We ran r2SCAN+D4 on BaI2O6 (space group C2/c) and found that its calculated maximum gap around the Fermi energy is 4.084 eV and its calculated energy separation between the highest filled and lowest empty states is 4.084 eV. We ran hybrid DFT (HSE06) on a N-on-O substitution (N(O)) (3-fold site) in fergusonite GdTaO4 (space group C2/c) (1 of 16 replaced) (remark: doubtful) and found that its calculated maximum gap around the Fermi energy is 2.359 eV.